DFT results

211 MAX phase Zr2AlC, -3% (0001) biaxial strain by MACE-MPA-0 (machine-learned potential) => volume 16.5 Å³/atom